{"formula": "Au4Ag2Li3", "sg": "C2/m", "xc": "DFT (PBEsol)", "average Ag-site bond length (12 nearest neighbors) [Å]": 2.822}
{"formula": "Al3GaPAs3", "sg": "Cm", "xc": "hybrid DFT (HSE06)", "computed Eg^dir [eV]": 2.409}
{"formula": "CdPt5Pd2", "sg": "I4/mmm", "xc": "MACE-MPA-0 (machine-learned potential)", "remark": "without LO-TO splitting", "highest phonon wavenumber at q = 0 (without LO–TO splitting) [1/cm]": 185}
{"formula": "ScSiS3", "sg": "P-31m", "xc": "HSE06+D3", "computed Eg^dir [eV]": 1.992, "G_VRH [GPa]": 15.99, "Young's modulus (Voigt–Reuss–Hill average) [GPa]": 40.18, "single-crystal elastic constant C11 [GPa]": 119.7, "single-crystal elastic constant C12 [GPa]": 27.70, "single-crystal elastic constant C13 [GPa]": 4.47}